At the DD-PBE0 on HSE06 geometries level, Mg on Si's site next to N on O's site in alpha-quartz SiO2 [P3221] (charge 0, spin 1/2, about C1 symmetry, nucleus: N with 1 O at 1.34 Å, 1 Si at 1.79 Å and 1 Mg at 2.10 Å, part of the defect and with the most spin) shows a ¹⁴N Fermi contact hyperfine constant of 41.6 MHz, a nitrogen-14 anisotropic hyperfine parameter (A∥ − a)/2 of 39.7 MHz, an e²Qq/h (¹⁴N) of -6.50 MHz and an integrated spin magnetization in the atom's Voronoi volume of 0.752 electrons.

At the r2SCAN meta-GGA level, Al on Ga's site next to N on O's site in InGaZnO4 [P2/m] (Ga and Zn ordered in rows, charge +2, C1 but nearly Cs symmetry, atom: the defect's N, with 1 O, 1 Al and 2 Zn as neighbours) (remark: the defect has a further local mode, which wasn't calculated) shows an Einstein frequency along the stiffest axis (all other atoms fixed) of 742 1/cm, a ν̃_E (intermediate-stiffness axis, all other atoms fixed) of 647 1/cm and a ν̃_E (softest axis, all other atoms fixed) of 369 1/cm.